Simulation summary

the gas-phase protolysis Ru(MeCp)2 + HCOOH → Ru(HCOO)(MeCp) + MeCpH (MeCpH: 1-methylcyclopentadiene) was studied in ωB97X-D3(BJ), where its reaction entropy at 298 K and 1 bar equals 46.1 J/(mol K) and its zero-point contribution to the reaction enthalpy equals -6.6 kJ/mol.
the formation of Sb(N(CH3)2)2(SiH3) and HN(CH3)2 from Sb(N(CH3)2)3 and SiH4 in the gas phase was studied in ωB97X-D3(BJ), where its reaction entropy at 298 K and 1 bar equals 44.2 J/(mol K) and its zero-point contribution to the reaction enthalpy equals 10.6 kJ/mol.
Within ωB97X-D3(BJ), the ligand exchange V(N(CH3)2)4 + SiH2Cl2 → V(N(CH3)2)3Cl + SiH2ClN(CH3)2 in the gas phase is found to have a reaction entropy at 298 K and 1 bar of 29.1 J/(mol K) and a zero-point contribution to the reaction enthalpy of 3.6 kJ/mol.
Within PBE0-D3(BJ), the gas-phase reaction HfI4 + NH3 → HfI3(NH2) + HI (remark: not checked against measurements) is found to have a reaction entropy at 298 K and 1 bar of 37 J/(mol K).
Within ωB97X-D3(BJ), the gas-phase reaction of RuCl2(CO)2 with SiH2Cl2 giving the oxidative-addition product RuH(SiHCl2)Cl2(CO)2 (remark: a species has a lower, rearranged form; a species has a lower isomer) is found to have a reaction entropy at 298 K and 1 bar of -173.9 J/(mol K) and a zero-point contribution to the reaction enthalpy of 4.1 kJ/mol.
Within ωB97X-D3(BJ), the gas-phase reaction of Ir(CH2CHCH2)(CO)3 with H2O giving the oxidative-addition product IrH(CH2CHCH2)(OH)(CO)3 is found to have a reaction entropy at 298 K and 1 bar of -132.0 J/(mol K) and a zero-point contribution to the reaction enthalpy of 2.9 kJ/mol.
the gas-phase abstraction Cu(hfac)(vtms) + OH → Cu(Si(CH2)(CH3)2(CHCH2))(hfac) + H2O (hfac: hexafluoroacetylacetonate, vtms: vinyltrimethylsilane, SiC5H12) was studied in ωB97X-D3(BJ), where its reaction entropy at 298 K and 1 bar equals 11.8 J/(mol K) and its zero-point contribution to the reaction enthalpy equals 0.7 kJ/mol.
the gas-phase silylation MoHCp(CO)3 + Si2H6 → Mo(SiH3)Cp(CO)3 + SiH4 was studied in ωB97X-D3(BJ), where its reaction entropy at 298 K and 1 bar equals -27.4 J/(mol K) and its zero-point contribution to the reaction enthalpy equals 3.5 kJ/mol.
the gas-phase ligand exchange WO(CH3)3Cl + Al(CH3)3 → WO(CH3)4 + Al(CH3)2Cl was studied in ωB97X-D3(BJ), where its reaction entropy at 298 K and 1 bar equals 7.7 J/(mol K) and its zero-point contribution to the reaction enthalpy equals -3.2 kJ/mol.
the gas-phase silylation WO2Cl2 + Si2Cl6 → WO2(SiCl3)Cl + SiCl4 was studied in ωB97X-D3(BJ), where its reaction entropy at 298 K and 1 bar equals 4.1 J/(mol K) and its zero-point contribution to the reaction enthalpy equals -0.5 kJ/mol.
Within ωB97X-D3(BJ), the abstraction Si(CH3)4(g) + O(g) → Si(CH2)(CH3)3(g) + OH(g) is found to have a reaction entropy at 298 K and 1 bar of 55.4 J/(mol K) and a zero-point contribution to the reaction enthalpy of -14.2 kJ/mol.
Within ωB97X-D3(BJ), the gas-phase reaction Ti(N(CH3)2)4 + SiH2Cl2 → TiH(N(CH3)2)3 + SiHCl2N(CH3)2 is found to have a reaction entropy at 298 K and 1 bar of 9.2 J/(mol K) and a zero-point contribution to the reaction enthalpy of 1.1 kJ/mol.
Within PBE0-D3(BJ), the gas-phase reaction Ru(Me-amd)2 + H2O → Ru(OH)(Me-amd) + HMe-amd (Me-amd: N,N'-dimethylacetamidinato) (remark: not checked against measurements) is found to have a reaction entropy at 298 K and 1 bar of 51 J/(mol K).
Within ωB97X-D3(BJ), the bimolecular gas-phase addition [Ta((CH3)3CN)(N(CH3)2)3] + Si2H6 → [Ta(SiH3NC(CH3)3)(N(CH3)2)3(SiH3)] is found to have a reaction entropy at 298 K and 1 bar of -198.5 J/(mol K) and a zero-point contribution to the reaction enthalpy of 14.7 kJ/mol.
Within ωB97X-D3(BJ), the gas-phase abstraction Ti(N(CH3)2)2Cl2 + SiCl3 → Ti(N(CH3)2)2Cl + SiCl4 is found to have a reaction entropy at 298 K and 1 bar of -13.1 J/(mol K) and a zero-point contribution to the reaction enthalpy of -0.6 kJ/mol.
Within ωB97X-D3(BJ), the gas-phase reaction of Rh(CH2CHCH2)(CO) with SiHCl3 giving the oxidative-addition product RhH(CH2CHCH2)(SiCl3)(CO) (remark: the bond is only partly broken in the product) is found to have a reaction entropy at 298 K and 1 bar of -178.7 J/(mol K) and a zero-point contribution to the reaction enthalpy of 3.4 kJ/mol.
Within ωB97X-D3(BJ), the gas-phase silylation Cu(iPr-amd) + Si2Cl6 → Cu(SiCl3) + SiCl3N(C(CH3)(NCH(CH3)2))(CH(CH3)2) (iPr-amd: N,N'-diisopropylacetamidinate) is found to have a reaction entropy at 298 K and 1 bar of -9.9 J/(mol K) and a zero-point contribution to the reaction enthalpy of 7.0 kJ/mol.
the gas-phase reaction Fe(Me-amd)3 + H2O → Fe(OH)(Me-amd)2 + HMe-amd (Me-amd: N,N'-dimethylacetamidinato) was studied in PBE0-D3(BJ) (remark: not checked against measurements; a ground state's spin is unsure), where its reaction entropy at 298 K and 1 bar equals 51 J/(mol K).
Within ωB97X-D3(BJ), the gas-phase protolysis Hf(N(CH3)2)3Cp + CH3OH → Hf(N(CH3)2)2(CH3O)Cp + HN(CH3)2 is found to have a reaction entropy at 298 K and 1 bar of 15.7 J/(mol K) and a zero-point contribution to the reaction enthalpy of 2.2 kJ/mol.
the gas-phase ligand exchange via proton transfer PtCl2(CO)2 + CH3C(O)OH → Pt(CH3C(O)O)Cl(CO)2 + HCl was studied in ωB97X-D3(BJ) (remark: a species has a lower, rearranged form), where its reaction entropy at 298 K and 1 bar equals -21.5 J/(mol K) and its zero-point contribution to the reaction enthalpy equals -13.1 kJ/mol.
Within ωB97X-D3(BJ), the gas-phase oxygen transfer Ir(hfac)(CO) + N2O → IrO(hfac)(CO) + N2 (hfac: hexafluoroacetylacetonate) is found to have a reaction entropy at 298 K and 1 bar of 8.8 J/(mol K) and a zero-point contribution to the reaction enthalpy of -9.1 kJ/mol.
the gas-phase ligand exchange via proton transfer RuCl4 + HN(CH3)2 → Ru(N(CH3)2)Cl3 + HCl was studied in ωB97X-D3(BJ) (remark: a ground state's spin is unsure), where its reaction entropy at 298 K and 1 bar equals -11.9 J/(mol K) and its zero-point contribution to the reaction enthalpy equals -11.5 kJ/mol.
the gas-phase reaction Sc(OEt)3 + H2O → Sc(OH)(OEt)2 + EtOH was studied in PBE0-D3(BJ) (remark: not checked against measurements), where its reaction entropy at 298 K and 1 bar equals 18 J/(mol K).
the gas-phase oxidative addition Pt(CH3)2(CO)2 + N2H4 → Pt(CH3)2(NH2)2(CO)2 was studied in ωB97X-D3(BJ), where its reaction entropy at 298 K and 1 bar equals -167.1 J/(mol K) and its zero-point contribution to the reaction enthalpy equals 0.6 kJ/mol.